## an O vacancy with added H near the interface of SiO2 on Si0.5Ge0.5(001) strained to Si, 0.3 Å into the Si0.5Ge0.5 from interface 1
HSE results
remark: one site in one model; not checked against measurements
passivation reaction energy E_r (products minus reactants) using H2 molecules as the reference, with the Fermi level halfway between the Si0.5Ge0.5 band edges: 0.56 eV

## reactant-side complex along the gas-phase abstraction path from Ga(C2H5)3 + CH3 to Ga(C2H4)(C2H5)2 + CH4, doublet
ωB97X-D3(BJ) results
ΔS with respect to the free reactants at 298 K and 1 bar: -128.8 J/(mol K)
Ga–C bond length (additional bond between the reactants): 2.55 Å
Ga–C Mayer BO (additional inter-reactant bond): 0.30
Σq_Hirshfeld (atoms of reactant 1): -0.13 e
sum of atomic spin populations over the first reactant: 0.17